Calculated properties

| Crystal | Space group | Case | Functional | Remark | Result |
|---|---|---|---|---|---|
| Li2Ba2ZrS5 | C2/m | - | DFT (PBEsol) | - | minimum optical phonon frequency ω_min at the Γ point (imaginary modes negative) 46.65 cm⁻¹ |
| Ge2Si | P-3m1, #164 | -0.75% equibiaxial strain in (0001) | r2SCAN meta-GGA | - | strain-induced change in total energy 1.723 meV/atom; average in-plane stress (tensile positive) -1.526 GPa |
| magnesium sulphide | P42/mnm, #136 | at 4 GPa | HSE06 hybrid DFT | - | calculated Eg 4.7 eV |
| TiHg | Pmma, #51 | with the lattice vectors of TiAu | MACE-MPA-0 (machine-learned potential) | without LO-TO splitting | top zone-centre optical mode 246 cm⁻¹ |